Task: estimate the r²SCAN+rVV10 result for rhombohedral CsNaHg2Br6 (R-3).
Answer: V_zz at the Hg nucleus 0.77 ×10²¹ V/m², EFG asymmetry parameter η at the Hg site 0.00, Hg NQCC (absolute value) 7.19 MHz and highest-frequency Hg NQR line 3.59 MHz

Task: estimate the r²SCAN+rVV10 result for IrWTe4 (Cm).
Answer: V_zz at the Ir nucleus 11.7 ×10²¹ V/m², EFG asymmetry parameter η at the Ir site 0.06, Ir NQCC (absolute value) 230 MHz and highest-frequency Ir NQR line 115 MHz

Task: estimate the DFT (r2SCAN) result for orthorhombic LaIr2Ga3 (Cmcm).
Answer: V_zz at the Ir nucleus -16.1 ×10²¹ V/m² and EFG asymmetry parameter η at the Ir site 0.53

Q: What does DFT (r2SCAN) give for tetragonal LaHfTiIr2 (I-4m2)?
A: The V_zz at the Ir nucleus is -22.1 ×10²¹ V/m², the EFG asymmetry parameter η at the Ir site is 0.12, the Ir NQCC (absolute value) is 436 MHz and the highest-frequency Ir NQR line is 219 MHz.

Task: estimate the DFT (r2SCAN) result for monoclinic Ca3Pt2Si4 (C2/m).
Answer: V_zz at the Pt nucleus 12.5 ×10²¹ V/m² and EFG asymmetry parameter η at the Pt site 0.53

Q: What does r²SCAN+rVV10 give for triclinic HgAl2Te3Se (P1)?
A: The V_zz at the Hg nucleus is 9.84 ×10²¹ V/m², the EFG asymmetry parameter η at the Hg site is 0.55, the Hg NQCC (absolute value) is 92.1 MHz and the highest-frequency Hg NQR line is 48.3 MHz.

Task: estimate the DFT (r2SCAN) result for tetragonal La2Ru3IrGe4 (P-4m2).
Answer: V_zz at the Ir nucleus 5.90 ×10²¹ V/m² and EFG asymmetry parameter η at the Ir site 0.00

Q: What does DFT (r2SCAN) give for monoclinic Mg8Pt2In (C2/m)?
A: The V_zz at the Pt nucleus is 7.02 ×10²¹ V/m² and the EFG asymmetry parameter η at the Pt site is 0.27.

Q: What does DFT (r2SCAN) give for triclinic La3IrGa (P-1)?
A: The V_zz at the Ir nucleus is -29.9 ×10²¹ V/m², the EFG asymmetry parameter η at the Ir site is 0.55, the Ir NQCC (absolute value) is 589 MHz and the highest-frequency Ir NQR line is 309 MHz.

Q: What does DFT (r2SCAN) give for tetragonal SrCa3Au4 (P4/mmm)?
A: The V_zz at the Au nucleus is 3.93 ×10²¹ V/m², the EFG asymmetry parameter η at the Au site is 0.58, the Au NQCC (absolute value) is 51.9 MHz and the highest-frequency Au NQR line is 27.4 MHz.

Q: What does DFT (r2SCAN) give for tetragonal Ti2RhPt (P4/mmm)?
A: The V_zz at the Pt nucleus is 3.42 ×10²¹ V/m² and the EFG asymmetry parameter η at the Pt site is 0.00.

Q: What does DFT (r2SCAN) give for MoNi3Pt3 (P63/m)?
A: The V_zz at the Ni nucleus is -2.17 ×10²¹ V/m².

Q: What does DFT (r2SCAN) give for orthorhombic LaAuGa3 (Cmcm)?
A: The V_zz at the Au nucleus is 2.58 ×10²¹ V/m² and the EFG asymmetry parameter η at the Au site is 0.66.

Task: estimate the DFT (r2SCAN) result for orthorhombic Y3RhPt2Zn2Sn (Amm2).
Answer: V_zz at the Pt nucleus 31.7 ×10²¹ V/m² and EFG asymmetry parameter η at the Pt site 0.49

Task: estimate the DFT (r2SCAN) result for monoclinic La3Ir2In3 (C2/m).
Answer: V_zz at the Ir nucleus 48.7 ×10²¹ V/m², EFG asymmetry parameter η at the Ir site 0.38, Ir NQCC (absolute value) 961 MHz and highest-frequency Ir NQR line 492 MHz

Q: What does DFT (r2SCAN) give for tetragonal ScMgPt5Si2 (P4/mmm)?
A: The V_zz at the Si nucleus is -0.45 ×10²¹ V/m².

Task: estimate the DFT (r2SCAN) result for tetragonal Nb2AuGa (P4/mmm).
Answer: V_zz at the Au nucleus -25.8 ×10²¹ V/m² and EFG asymmetry parameter η at the Au site 0.00

Q: What does DFT (r2SCAN) give for CsAuO2 (Cmcm)?
A: The V_zz at the Au nucleus is -14.3 ×10²¹ V/m² and the EFG asymmetry parameter η at the Au site is 0.68.

Q: What does DFT (r2SCAN) give for Fe2Co3Pt (P-1)?
A: The V_zz at the Pt nucleus is 2.06 ×10²¹ V/m² and the EFG asymmetry parameter η at the Pt site is 0.75.

Task: estimate the DFT (r2SCAN) result for monoclinic Hg2WO4 (C2/c).
Answer: V_zz at the Hg nucleus -43.9 ×10²¹ V/m², EFG asymmetry parameter η at the Hg site 0.17, Hg NQCC (absolute value) 411 MHz, highest-frequency Hg NQR line 206 MHz and EFG asymmetry parameter η at the W site 0.88

Q: What does DFT (r2SCAN) give for orthorhombic La4Pt2In (Pbam)?
A: The V_zz at the Pt nucleus is -27.3 ×10²¹ V/m², the EFG asymmetry parameter η at the Pt site is 0.44 and the EFG asymmetry parameter η at the In site is 0.34.

Task: estimate the DFT (r2SCAN) result for orthorhombic YMg5Au2 (Immm).
Answer: V_zz at the Au nucleus 14.5 ×10²¹ V/m², EFG asymmetry parameter η at the Au site 0.08, Au NQCC (absolute value) 192 MHz and highest-frequency Au NQR line 96.2 MHz

Task: estimate the DFT (r2SCAN) result for monoclinic Zr2PtCu (P21/m).
Answer: V_zz at the Pt nucleus 24.8 ×10²¹ V/m² and EFG asymmetry parameter η at the Pt site 0.14

Q: What does r²SCAN+rVV10 give for Rb4HgBr7 (C2/m)?
A: The V_zz at the Hg nucleus is 44.6 ×10²¹ V/m², the EFG asymmetry parameter η at the Hg site is 0.96, the Hg NQCC (absolute value) is 418 MHz and the highest-frequency Hg NQR line is 239 MHz.

Task: estimate the r²SCAN+rVV10 result for BaSr3Pt (Cmc21).
Answer: V_zz at the Pt nucleus 11.0 ×10²¹ V/m² and EFG asymmetry parameter η at the Pt site 0.26

Q: What does r²SCAN+rVV10 give for orthorhombic RbKAuAs (Ama2)?
A: The V_zz at the Au nucleus is -51.4 ×10²¹ V/m², the EFG asymmetry parameter η at the Au site is 0.11, the Au NQCC (absolute value) is 680 MHz and the highest-frequency Au NQR line is 341 MHz.

Q: What does DFT (r2SCAN) give for tetragonal MgHfIr2 (P4/mmm)?
A: The V_zz at the Hf nucleus is -5.40 ×10²¹ V/m².

Task: estimate the DFT (r2SCAN) result for tetragonal MoPd4Pt4 (I4/mmm).
Answer: V_zz at the Pt nucleus -9.88 ×10²¹ V/m² and EFG asymmetry parameter η at the Pt site 0.26

Q: What does DFT (r2SCAN) give for orthorhombic HgPdIr2O6 (Cmmm)?
A: The V_zz at the Hg nucleus is 12.8 ×10²¹ V/m², the EFG asymmetry parameter η at the Hg site is 0.55, the Hg NQCC (absolute value) is 120 MHz, the highest-frequency Hg NQR line is 62.9 MHz, the V_zz at the Ir nucleus is 10.7 ×10²¹ V/m² and the EFG asymmetry parameter η at the Ir site is 0.45.

Task: estimate the r²SCAN+rVV10 result for monoclinic Ag2PbIrCl8 (P2/m).
Answer: V_zz at the Ag nucleus -1.89 ×10²¹ V/m², EFG asymmetry parameter η at the Ag site 0.54, V_zz at the Ir nucleus -3.95 ×10²¹ V/m² and EFG asymmetry parameter η at the Ir site 0.16

Q: What does DFT (r2SCAN) give for monoclinic Ag8Au2Sn (C2/m)?
A: The V_zz at the Au nucleus is 3.40 ×10²¹ V/m², the EFG asymmetry parameter η at the Au site is 0.02, the Au NQCC (absolute value) is 44.9 MHz and the highest-frequency Au NQR line is 22.5 MHz.

Task: estimate the DFT (r2SCAN) result for hexagonal Hf5ZnIn3 (P63/mcm).
Answer: V_zz at the Zn nucleus -0.53 ×10²¹ V/m², EFG asymmetry parameter η at the Zn site 0.00, Zn NQCC (absolute value) 1.57 MHz, highest-frequency Zn NQR line 0.472 MHz, V_zz at the In nucleus -7.16 ×10²¹ V/m² and EFG asymmetry parameter η at the In site 0.86